{"formula": "niobium", "sg": "Im-3m, #229", "case": "freestanding 1.15-nm-thick (111)-oriented thin film, 12 ML thick", "xc": "r²SCAN", "remark": "magnetic here, unlike the bulk, perhaps spuriously", "separation of atomic planes 1 and 2 from the top after relaxation [angstrom]": 0.666, "separation of atomic planes 2 and 3 from the top after relaxation [angstrom]": 0.822, "separation of atomic planes 3 and 4 from the top after relaxation [angstrom]": 1.106}
{"formula": "cobalt disilicide", "sg": "Fm-3m, #225", "case": "freestanding 1.74-nm-thick (111)-oriented thin film, 17 atomic layers, symmetric Si termination, as-cut d12 = 1.53 Å to the subsurface Si layer", "xc": "r²SCAN", "separation of atomic planes 1 and 2 from the top after relaxation [angstrom]": 1.428, "separation of atomic planes 2 and 3 from the top after relaxation [angstrom]": 0.856, "separation of atomic planes 3 and 4 from the top after relaxation [angstrom]": 0.840}
{"formula": "WSi2", "sg": "I4/mmm", "case": "free-standing 1.36 nm thick (110) film, 6 atomic layers", "xc": "r²SCAN", "separation of atomic planes 1 and 2 from the top after relaxation [angstrom]": 2.250, "separation of atomic planes 2 and 3 from the top after relaxation [angstrom]": 2.278, "separation of atomic planes 3 and 4 from the top after relaxation [angstrom]": 2.269}
{"formula": "nickel monosilicide", "sg": "Pnma, #62", "case": "freestanding 1.84-nm-thick (010)-oriented thin film, 11 ML thick", "xc": "r²SCAN", "separation of atomic planes 1 and 2 from the top after relaxation [angstrom]": 1.570, "separation of atomic planes 2 and 3 from the top after relaxation [angstrom]": 1.671, "separation of atomic planes 3 and 4 from the top after relaxation [angstrom]": 1.660}
{"formula": "Rh", "sg": "Fm-3m", "case": "free-standing 1.1 nm thick (111) film, 5 atomic layers", "xc": "r²SCAN", "remark": "magnetic here, unlike the bulk, perhaps spuriously", "separation of atomic planes 1 and 2 from the top after relaxation [angstrom]": 2.160, "separation of atomic planes 2 and 3 from the top after relaxation [angstrom]": 2.196, "separation of atomic planes 3 and 4 from the top after relaxation [angstrom]": 2.197}
{"formula": "scandium trialuminide", "sg": "Pm-3m, #221", "case": "freestanding 3.06-nm-thick (100)-oriented thin film, 15 atomic layers, symmetric Al termination", "xc": "r²SCAN", "separation of atomic planes 1 and 2 from the top after relaxation [angstrom]": 2.066, "separation of atomic planes 2 and 3 from the top after relaxation [angstrom]": 2.059, "separation of atomic planes 3 and 4 from the top after relaxation [angstrom]": 2.049}
{"formula": "molybdenum", "sg": "Im-3m, #229", "case": "freestanding 3-nm-thick (100)-oriented thin film, 19 ML thick", "xc": "r²SCAN", "separation of atomic planes 1 and 2 from the top after relaxation [angstrom]": 1.372, "separation of atomic planes 2 and 3 from the top after relaxation [angstrom]": 1.642, "separation of atomic planes 3 and 4 from the top after relaxation [angstrom]": 1.539}
{"formula": "molybdenum disilicide", "sg": "I4/mmm, #139", "case": "freestanding 1.78-nm-thick (101)-oriented thin film, slab of 18 atomic layers cleaved to leave Si 0.99 Å above the underlying Mo plane on each face", "xc": "r²SCAN", "separation of atomic planes 1 and 2 from the top after relaxation [angstrom]": 0.894, "separation of atomic planes 2 and 3 from the top after relaxation [angstrom]": 0.899, "separation of atomic planes 3 and 4 from the top after relaxation [angstrom]": 0.981}
{"formula": "ruthenium", "sg": "P6_3/mmc, #194", "case": "freestanding 0.64-nm-thick (0001)-oriented thin film, 3 atomic planes, ordered array of 7.9 N adatoms per nm² on the upper surface", "xc": "r²SCAN", "separation of atomic planes 1 and 2 from the top after relaxation [angstrom]": 2.137, "separation of atomic planes 2 and 3 from the top after relaxation [angstrom]": 2.078}
{"formula": "TiSi", "sg": "Pnma", "case": "free-standing 1.25 nm thick (001) film, 20 atomic layers, both faces Si/Ti-terminated and cut 1.13 Å above the next Si/Ti layer", "xc": "r²SCAN", "optimized spacing between atomic layers 1 and 2 counted from the top surface (negative since the layers have crossed) [angstrom]": -0.098, "separation of atomic planes 2 and 3 from the top after relaxation [angstrom]": 0.932, "separation of atomic planes 3 and 4 from the top after relaxation [angstrom]": 0.264}
{"formula": "silver", "sg": "Fm-3m, #225", "case": "freestanding 4.98-nm-thick (111)-oriented thin film, 21 ML thick", "xc": "r²SCAN", "separation of atomic planes 1 and 2 from the top after relaxation [angstrom]": 2.357, "separation of atomic planes 2 and 3 from the top after relaxation [angstrom]": 2.350, "separation of atomic planes 3 and 4 from the top after relaxation [angstrom]": 2.358}
{"formula": "copper dialuminide", "sg": "I4/mcm, #140", "case": "freestanding 0.8-nm-thick (100)-oriented thin film, 8 atomic layers, symmetric Al termination, as-cut d12 = 1.09 Å to the subsurface Al layer", "xc": "r²SCAN", "separation of atomic planes 1 and 2 from the top after relaxation [angstrom]": 0.791, "separation of atomic planes 2 and 3 from the top after relaxation [angstrom]": 1.130, "separation of atomic planes 3 and 4 from the top after relaxation [angstrom]": 0.830}
{"formula": "PtAl", "sg": "P2_13, #198", "case": "freestanding 0.69-nm-thick (110)-oriented thin film, 12-atomic-layer slab with two Al-terminated surfaces, each cleaved 0.65 Å above the underlying mixed Al–Pt layer", "xc": "r²SCAN", "separation of atomic planes 1 and 2 from the top after relaxation [angstrom]": 0.528, "separation of atomic planes 2 and 3 from the top after relaxation [angstrom]": 0.539, "separation of atomic planes 3 and 4 from the top after relaxation [angstrom]": 0.245}
{"formula": "rhodium aluminide", "sg": "Pm-3m, #221", "case": "freestanding 0.84-nm-thick (110)-oriented thin film, 4 ML thick", "xc": "r²SCAN", "separation of atomic planes 1 and 2 from the top after relaxation [angstrom]": 2.091, "separation of atomic planes 2 and 3 from the top after relaxation [angstrom]": 2.092, "separation of atomic planes 3 and 4 from the top after relaxation [angstrom]": 2.091}
{"formula": "titanium trialuminide", "sg": "I4/mmm, #139", "case": "freestanding 1.93-nm-thick (001)-oriented thin film, D022 structure, 9 atomic layers, both faces Al-terminated", "xc": "r²SCAN", "separation of atomic planes 1 and 2 from the top after relaxation [angstrom]": 2.041, "separation of atomic planes 2 and 3 from the top after relaxation [angstrom]": 2.107, "separation of atomic planes 3 and 4 from the top after relaxation [angstrom]": 2.138}